First-principles data

1. L21 TiCo₂Ge, (1 1 0) face, slab: large: r2SCAN r2SCAN-calculated hydrogen adsorption energy ΔE_H -0.97 eV, r2SCAN-calculated adsorption energy E_ads for CH₃ -0.02 eV, E_ads(H) − E_ads(CH₃) (r²SCAN) -0.95 eV
2. triclinic copper(II) chromate (P1̄): r2SCAN+U+rVV10 heat of formation -1.3 eV per atom
3. KSi (I41/acd), (112) surface: r2SCAN+rVV10 ionization potential (semilocal DFT) 2.46 eV, semilocal EA 0.95 eV
4. tetragonal Pd₃Ni (P4/mmm), double counting: fixed, kelvin: 600: r2SCAN+DMFT at 600 K with a fixed double counting, paramagnetic PM-state E_gap (DMFT) 0.0 eV, largest screened local moment along one axis from paramagnetic DMFT 0.61 Bohr magnetons, largest instantaneous local magnetic moment along one axis from DMFT 1.07 Bohr magnetons